Computed values

compound & functional & remark & result \\
\hline
Cmcm LaRh(111) on Aea2 Si2CN4(100) & r2SCAN+rVV10 with HSE06 band edges & this method failed a lab check: a barrier's change between two metals on one substrate & n-type SBH 2.52 eV; p-type SBH 3.25 eV \\
1L MoS$_{2}$ on a RuAl(110) electrode & r2SCAN+rVV10 with HSE06 band edges & this method failed a lab check: a barrier's change between two contacts, against spectra & n-type SBH 0.805 eV; p-type SBH 1.27 eV \\
cubic BaZrO$_{3}$(100) contacted by orthorhombic AuSn$_{4}$(010) & r2SCAN+rVV10 with HSE06 band edges & this method failed a lab check: a barrier's change between two metals on one substrate & n-type SBH 1.46 eV; p-type SBH 3.22 eV \\
monoclinic Bi$_{2}$In$_{4}$S$_{9}$(001) contacted by hexagonal Mo$_{2}$GaC(0001) & r2SCAN+rVV10 with HSE06 band edges & this method failed a lab check: a barrier's change between two metals on one substrate & n-type SBH -0.0475 eV; p-type SBH 2.35 eV \\
columbite CaNb$_{2}$O$_{6}$(100) contacted by WC-type MoP(0001) & r2SCAN+rVV10 with HSE06 band edges & this method failed a lab check: a barrier's change between two metals on one substrate & n-type SBH 1.07 eV; p-type SBH 4.22 eV \\
cubic AgBr(100) contacted by tetragonal ZrAl$_{3}$(001) & r2SCAN+rVV10 with HSE06 band edges & this method failed a lab check: a barrier's change between two metals on one substrate & n-type SBH -0.175 eV; p-type SBH 2.12 eV \\
palmierite-type Ba$_{3}$P$_{2}$O$_{8}$(0001) contacted by bcc Nb(110) & r2SCAN+rVV10 with HSE06 band edges & this method failed a lab check: a barrier's change between two metals on one substrate & n-type SBH 2.85 eV; p-type SBH 4.21 eV \\
hexagonal BeO(10-10) contacted by bcc Na(100) & r2SCAN+rVV10 with HSE06 band edges & this method failed a lab check: a barrier's change between two metals on one substrate & n-type SBH 3.57 eV; p-type SBH 6.02 eV \\
α-GaGeTe(0001) contacted by hexagonal Zr(0001), coincidence cell 2 & r2SCAN+rVV10 with HSE06 band edges & this method failed a lab check: a barrier's change between two metals on one substrate & n-type SBH 0.639 eV; p-type SBH 0.165 eV \\
tetragonal ZnF$_{2}$(100) contacted by fcc Pb(100) & r2SCAN+rVV10 with HSE06 band edges & this method failed a lab check: a barrier's change between two metals on one substrate & n-type SBH 0.438 eV; p-type SBH 5.72 eV \\
CuZn(110) on Sr2TiO4(001) (K2NiF4 structure) & r2SCAN+rVV10 with HSE06 band edges & - & n-type SBH 1.41 eV \\
tetragonal ScVO$_{4}$(101) contacted by cubic Cu$_{3}$Au(110) & r2SCAN+rVV10 with HSE06 band edges & this method failed a lab check: a barrier's change between two metals on one substrate & n-type SBH 0.317 eV; p-type SBH 3.82 eV \\